Simulation summary

crystal  case  functional  remark  ΔE_rxn to the adsorbed products [eV]  reaction energy after desorption of the gaseous product [eV]  desorption energy of the gaseous by-product [eV]
bare Ru(0001)  reaction C2H5S* → C2H4 + SH* at a full inhibitor layer of ethanethiol (bound by EtSH → C2H5S* + ½ H2; 6.3 per nm²), 1.57 nm² cell  RPBE//r2SCAN+rVV10  r2SCAN+rVV10 missed its lab check on layers' densities and losses  0.80  0.47  -0.33